First-principles data

## the reaction AlBrCl2* → AlBrCl* + Cl* on Al-terminated D023-ZrAl3(110)
RPBE//rev-vdW-DF2 results
remark: this method puts whole depositions too far uphill
reaction energy at infinite separation of the adsorbed species: -0.12 eV

## HfCl4* + SiI3* → HfCl3* + SiClI3* on Si-terminated HfSi(210), indexed in the b < c < a setting
RPBE//rev-vdW-DF2 results
remark: this method puts whole depositions too far uphill; an adsorbate has partly split; a pose with a barely broken bond is lower
reaction energy at infinite separation of the adsorbed species: 0.92 eV

## clean Si(001)-(2×1) with a top layer of Sb, reaction 2 Sb (top layer) → Sb2(g) + a dimer vacancy (desorption of a group V dimer) at the two atoms of one dimer (bare Sb and bare Sb), slab model with a 2.36 nm² lateral cell
rev-vdW-DF2//r2SCAN+rVV10 results
remark: not checked against measurements; for the first to leave a perfect terrace
energy change of reaction, final state = separated products: 4.28 eV

## dissociation of adsorbed CH3CH2C into CH3CHC* and H* on Si-terminated Mo5Si3(110)
RPBE//rev-vdW-DF2 results
remark: not checked against measurements
reaction energy at infinite separation of the adsorbed species: 0.12 eV

## the reaction Cu(CH3CH(CH2)CH3)* + H* → Cu* + CH3CH(CH3)CH3* on Al/Cu-terminated η2-CuAl(001) (axes b < c < a)
r2SCAN+rVV10//rev-vdW-DF2 results
remark: this method puts whole depositions too far uphill
reaction energy at infinite separation of the adsorbed species: 0.22 eV

## glassy GaF3, ligand transfer F* + Hacac → acac* + HF, which hands acac to a top Ga atom (originally bonded to 5 F), periodic surface cell, 1.39 nm² in area
HSE06-D3(BJ)//r2SCAN+rVV10 results
remark: not checked against measurements; one site of one small amorphous model; other bonds change too; the product has a lower form
overall reaction energy, separated reactants to separated products: 0.11 eV
desorption energy of the product molecule: 1.15 eV

## otherwise clean (110)-oriented AlAs surface, reaction C2H5* + H* → C2H6(g) (recombinative desorption) at two bonded surface atoms (Al-C2H5 and As-H), slab model with a 1.36 nm² lateral cell
RPBE//r2SCAN+rVV10 results
remark: not checked against measurements
energy change of reaction, final state = separated products: -0.56 eV
energy change of reaction up to the adsorbed products: -0.39 eV
desorption energy E_des (gaseous product): -0.17 eV

## surface reaction MoBr(ads) → Mo(ads) + Br(ads) on hexagonal MoSi2(10-11) with Si termination
r2SCAN+rVV10//rev-vdW-DF2 results
remark: this method puts whole depositions too far uphill; the surface itself rearranges
reaction energy at infinite separation of the adsorbed species: 0.92 eV

## (010) surface of fluorinated β-Ga2O3, 11.6 F atoms/nm², ligand transfer F* + BCl3 → Cl* + BFCl2, which hands Cl to a top Ga atom (originally bonded to 3 F and 2 O), periodic surface cell, 1.37 nm² in area
HSE06-D3(BJ)//r2SCAN+rVV10 results
remark: not checked against measurements; the ligand ends on another atom; the surface is metastable, as it has a lower form
energy of the separated products relative to the most strongly bound state found: 0.80 eV

## SiHOC(CF3)(CHC(CF3)(O))* → SiOC(CF3)(CHC(CF3)(O))* + H* on Cu(111)
optB88-vdW//rev-vdW-DF2 results
remark: not checked against measurements
reaction energy at infinite separation of the adsorbed species: 0.28 eV

## Ta3N5 glass, reaction Ta-N + H2 → Ta-H + H-N of one molecule with one Ta-N bond, for one representative 2.18 Å Ta–N bond, attacked Ta coordinated by 6 N, leaving N by 3 Ta, at 92° and 95° to the breaking bond
r2SCAN on r2SCAN+rVV10 geometries results
remark: the same calculation in r2SCAN+rVV10 missed its lab check on reaction energies; a learned potential made the glass; other bonds change too; the search is unsure in glasses with a metal; the attacked bond doesn't fully break
reaction energy ΔE referenced to the isolated molecule and the bare glass, negative if favorable: 0.70 eV

## the reaction Si2H6* → 2 SiH3* on Ru/Si-terminated CsCl-type RuSi(110) precovered with 12.3 F per nm², 0.97 nm² cell
r2SCAN+rVV10//rev-vdW-DF2 results
remark: not checked against measurements; the surface itself rearranges; the layer rearranges into a lower form than its reference; an adsorbed state may be short-lived; it may split as it lands; the layer has a lower arrangement that the search missed; may include a further rebuilding of the surface
reaction energy at infinite separation of the adsorbed species: -1.16 eV

## reaction Hf(CH3O)(MeCp)2(NH)* + H* → Hf(MeCp)2(NH)* + CH3OH* on Hf/N-terminated HfN(100)
RPBE//rev-vdW-DF2 results
remark: this method puts whole depositions too far uphill; an adsorbate's ring lies on the surface, and has nearly left its metal
reaction energy at infinite separation of the adsorbed species: 1.16 eV

## α-cristobalite SiO2(101) with a single-silanol density of 4.9 nm⁻², reaction O-SiH2(NHtBu)* + MeOH → O-SiH2(OMe)* + tBuNH2 (co-reactant's ligand exchange; following O-H* + SiH2(NHtBu)2 → O-SiH2(NHtBu)* + tBuNH2; the grafted Si is bonded to one O of the surface), simulation box cross-sectional area: 1.63 nm2
HSE06-D3(BJ)//r2SCAN+rVV10 with a CCSD(T) cluster correction results
remark: not checked against measurements; the by-product is still bonded
energy of the adsorbed products relative to the separated reactants, prior to desorption: -0.28 eV
desorption energy of the gaseous byproduct: 0.11 eV

## CF3CCHC(CF3)O(ads) → CF3CCHC(CF2)O(ads) + F(ads) on Al/Cu-terminated θ-CuAl2(101)
rev-vdW-DF2 results
remark: not checked against measurements
reaction energy at infinite separation of the adsorbed species: -1.30 eV

## SiH2I2(ads) → SiHI2(ads) + H(ads) on Me-amd-precovered (1.9 nm⁻²) Ni/Si-terminated NiSi(111), 1.54 nm² cell, Me-amd: N,N'-dimethylacetamidinate
r2SCAN+rVV10//rev-vdW-DF2 results
remark: not checked against measurements; a pose with a barely broken bond is lower; an adsorbed state may be short-lived; it may split as it lands; the layer rearranges into a higher form than its reference, and a lower one may exist; the search may have missed a lower arrangement of the layer
reaction energy at infinite separation of the adsorbed species: -1.38 eV